the reaction Rh(acac)2* → Rh(acac)* + acac* on Rh(211), acac: acetylacetonate / RPBE//rev-vdW-DF2 / forward activation barrier from the adsorbed reactant: 0.48 eV
elementary step Si2* → 2Si* on the Ru(0001) surface / RPBE//rev-vdW-DF2 (remark: an adsorbate's atoms are at most weakly bonded to each other) / forward activation barrier from the adsorbed reactant: 0.29 eV